Computed values

crystal & system & theory & remark & transition-state Mo–O distance (reacting atoms) [angstrom] & transition-state Mo–C distance (reacting atoms) [angstrom] \\
\hline
amorphous Al$_2$O$_3$ with 7.2 OH per 100 Å² of surface & reaction [C5H9O2]* + Mo(CO)6 → [C5H9O2]Mo(CO)5* + CO at a full inhibitor layer of pivalic acid (bound by tBuCOOH + OH* → C5H9O2* + H2O; 3.6 per nm²), less one molecule per cell,, slab cell with a surface area of 1.11 nm² & r²SCAN+rVV10 & one patch of a glass that a learned potential made; the slab has a lower form & 2.68 & 2.91 \\